DFT results

With r²SCAN+rVV10, we obtain for KLa2PTe2 (P-3m1) a volumetric mass density of 4.88 g/cm^3, an E_hull (compound itself excluded from the hull) of 36 meV per atom and a cohesive energy E_c of 4.72 eV/atom.
Calculations on InMgLiTe3 (Cc) with DFT (r2SCAN) yield a formation energy of -0.86 eV/atom.
Calculations on a (10-14)-oriented OsRe5Zr3 surface (R-3) with DFT (r2SCAN) yield a surface energy γ of 3.03 J/m^2.
With r²SCAN+U, we obtain for NiCr3Ru4B8O24 (R-3) a volumetric mass density of 5.03 g/cm^3 and an E_hull (compound itself excluded from the hull) of 10 meV per atom.
Calculations on WMo14 (I4/m) with DFT (r2SCAN) yield a formation energy of 0.00 eV/atom.
Calculations on LiTi5O4 (P63/mmc) with r²SCAN+rVV10 yield a mean atomic volume of 10.8 A^3/atom.
With DFT (r2SCAN), we obtain for FeAg2O4 (Fd-3m) a shear modulus of 15 GPa and an E of 43 GPa.
With hybrid DFT (HSE06), we obtain for Ca5Ba3Te8 (R-3m) a theoretical band gap of 2.15 eV.